TlIn3S5 (space group C2/m) by r2SCAN -> highest LO frequency of the IR-active modes 347 cm⁻¹
Ba3SiO (space group Pnma) by r²SCAN and r²SCAN+rVV10 -> highest LO frequency of the IR-active modes 308 cm⁻¹
NiMnO2(OH) (space group Cmc2_1) by r²SCAN+U and HSE06 -> highest LO frequency of the IR-active modes 3030 cm⁻¹
C16H8Cl2N6NiO4 (space group P-1) by r²SCAN+rVV10 and HSE06 -> highest LO frequency of the IR-active modes 3446 cm⁻¹
Sr2CuGaO3S (space group P4/nmm) by r2SCAN -> highest LO frequency of the IR-active modes 687 cm⁻¹
CoAsO4 (space group C2/m) by r²SCAN+U and r²SCAN+U+rVV10 -> highest LO frequency of the IR-active modes 737 cm⁻¹
molybdenum oxide tetrafluoride (MoOF4) (space group P2_1/c) by r²SCAN and r²SCAN+rVV10 -> highest LO frequency of the IR-active modes 1092 cm⁻¹
Ba2YWO6 (space group P4_2/m) by r²SCAN+U and HSE06 -> highest LO frequency of the IR-active modes 702 cm⁻¹
CdGa4As4Se (space group R3m) by r2SCAN -> highest LO frequency of the IR-active modes 280 cm⁻¹
NiCo4VS8 (space group R3m) by r²SCAN+U and HSE06 -> highest LO frequency of the IR-active modes 445 cm⁻¹
rhombohedral bismuth(III) telluride (space group R-3m) by r²SCAN and r²SCAN+rVV10 -> highest LO frequency of the IR-active modes 144 cm⁻¹
cupric arsenate (Cu3(AsO4)2) (space group P-1) by r²SCAN and HSE06 -> highest LO frequency of the IR-active modes 936 cm⁻¹
BaCo2F6 (space group P-31m) by r²SCAN+U and HSE06 -> highest LO frequency of the IR-active modes 467 cm⁻¹
Li2CoW2O8 (space group P-1) by r²SCAN+U and HSE06 -> highest LO frequency of the IR-active modes 964 cm⁻¹
cubic rubidium manganese trichloride by r²SCAN+U and HSE06 -> highest LO frequency of the IR-active modes 288 cm⁻¹
MnSbS2Br (space group C2/m) by r²SCAN+rVV10 and PBEsol+U -> highest LO frequency of the IR-active modes 335 cm⁻¹
La2Pd2O5 (space group P4_2/m) by r2SCAN -> highest LO frequency of the IR-active modes 592 cm⁻¹
ErAgTe2 (space group P-42_1m) by r²SCAN and r²SCAN+rVV10 -> highest LO frequency of the IR-active modes 168 cm⁻¹
NiB2S4O16 (space group C2/c) by r²SCAN+U and HSE06 -> highest LO frequency of the IR-active modes 1422 cm⁻¹
apatite-type Sr5V3O12Br by r2SCAN -> highest LO frequency of the IR-active modes 907 cm⁻¹
Y6NiSi2S14 (space group P3) by r²SCAN and PBEsol+U -> highest LO frequency of the IR-active modes 576 cm⁻¹
AgPN2 (space group I-42d) by r2SCAN -> highest LO frequency of the IR-active modes 1131 cm⁻¹
BaSr3O4 (space group Cmmm) by r2SCAN -> highest LO frequency of the IR-active modes 456 cm⁻¹
antimony(III) sulfide (Sb2S3) (space group R-3m) by r²SCAN and r²SCAN+rVV10 -> highest LO frequency of the IR-active modes 275 cm⁻¹